- Ta2AlC (P63/mmc), Ir on Al's site: r2SCAN meta-GGA Bader charge of Ir -2.68 e, magnetic moment of Ir 0 μB, relaxation volume 1.5 Å³, shortest Ir-Al distance 2.61 Å, shortest Ir-Ta distance 2.76 Å
- Al$_{2}$SiO$_{5}$ in the amorphous state, reaction Si-O + H2 → Si-H + H-O of one molecule with one Si-O bond, one 1.57 Å Si–O bond chosen for a low transition state, attacked Si bonded to 4 O, leaving O bonded to 1 Si and 1 Al at 147° to the bond, with the molecule alongside before reaction: r2SCAN+rVV10 (remark: a learned potential made the glass) Bader charge of the attacked Si 3.24 e, Bader charge of the leaving O -1.62 e, Bader charge of the molecule's attacking H -0.05 e, Bader charge of the transferred H 0.04 e
- α-cristobalite SiO2(101) with 4.9 single silanols per nm², band of the Si-O stretch of OH bonded to Si (mixed with the bend of OH bonded to Si; motion of the slab's own bonds; the lower in wavenumber of 2 such; 3 modes per cell) at the reacting site before the step Al-O-H* + HfCl4 → Al-O-HfCl3* + HCl (earlier: AlMe3 monomer binds at O-H and loses Me as CH4, then H2O replaces the grafted group's Me with OH, releasing CH4 (twice)), 1.6 nm² cell: r2SCAN+rVV10 (remark: such values missed their lab check in r2SCAN+rVV10) harmonic wavenumber (intensity-weighted mean) 917 cm-1, harmonic wavenumber with D in place of H 885 cm-1
- Si nitride Si-N scission by H$_{3}$PO$_{4}$ (Si(OH)$_{3}$-NHSi(NH$_{2}$)$_{3}$ cluster, aqueous phase), 3 added explicit waters, c(etchant) = 1 mol/L, along the associative path: PBE0-D3(BJ)/SMD//B3LYP-D4 (remark: this method missed its lab check; in ωB97M-V/SMD it lies below a neighboring minimum, so is no barrier from that side) Gibbs energy of the second transition state relative to the separated reactants (Si-N breaks, 25 °C) -7.8 kJ/mol
- bare Pd(111), surface Pd atom (bonded to H and 9 Pd, and to Si of the adsorbate; 0.1 Å above the adsorbate-free surface's top heavy atom; one of 3 alike) beside reacted SiH3(NiPr2) (split into C6H14NSi (on Pd) and 3 × H (on Pd)), coverage 0.95 per nm²: r2SCAN on r2SCAN+rVV10 geometries (remark: other products may be lower) Bader charge of Pd (ground state) -0.29 e, Bader charge of Pd (with the core hole, counting its charge) -0.01 e, range of the initial-state Pd 3d5/2 shifts over the like atoms (highest less lowest) 0.07 eV
- α-TeO$_{2}$ (#92), Ag$_\text{Te}$: HSE06 hybrid DFT distance from the Ag atom to its nearest neighbour, O (charge +1) 2.19 Å, displacement of the Ag atom from the lattice site (charge +1) 0.37 Å, distance from the Ag atom to its nearest neighbour, O (charge -2) 2.11 Å, displacement of the Ag atom from the lattice site (charge -2) 0.37 Å, distance from the Ag atom to its nearest neighbour, O (charge -3) 2.34 Å, displacement of the Ag atom from the lattice site (charge -3) 0.48 Å
- uncovered (110) face of molybdenum, band of the bend of CH bonded to two C and two Mo (mixed with the bend of CH bonded to two C and Mo; C-C stretch of CH bonded to two C and Mo; the 4th highest in wavenumber of 7 such; 2 modes per cell) at the reacting site before the step C5H5* + H* → CpH (earlier: CpH dissociates at a bond to H), cell area 1.1 nm²: rev-vdW-DF2 (remark: not checked against measurements) infrared intensity (per cell, field normal to the surface) 1.3 km/mol
- clean Ni(111) single-crystal surface, ordered monolayer of the thiol C11H24OS (R-SH → RS* + ½ H2, R = 11-hydroxyundecyl), 2-molecule cell, 5.5 molecules/nm²: BEEF-vdW on rev-vdW-DF2 geometries (remark: not checked against measurements; uncertain by about 0.2 μB) change in the ferromagnetic slab's spin moment on coating -0.2 μB per molecule